Computed values

Task: estimate the r²SCAN result for NbSbO4F2 (No. 24).
Answer: density 3.63 g/cm³ and cohesive energy 5.14 eV/atom

Task: estimate the an optimally tuned hybrid (PBE-based, with a spin-orbit correction) result for MgIn2Se4 (No. 111).
Answer: calculated excess of the least direct gap over the band gap, by the optimally tuned hybrid 0.00 eV